Compound & Space group & Case & Theory & Remark & Surface energy [J m-2] \\
\hline
(001) NbPS surface & Immm & 6.0 Å thick film & r²SCAN & doubtful: it includes the strain energy of another functional's geometry & 1.50 \\